Ba-Pd-Ag-Al compound Ba2PdAgAl6 (R-3m, No. 166) | r²SCAN | number of electrons in occupied 5p states per Ba atom 6.0 | centroid of the occupied Ba 5p PDOS (EF = 0) -14.05 eV | number of electrons in occupied 4d states per Pd atom 9.4 | centroid of the occupied Pd 4d PDOS (EF = 0) -4.53 eV | number of electrons in occupied 4d states per Ag atom 9.7 | centroid of the occupied Ag 4d PDOS (EF = 0) -5.52 eV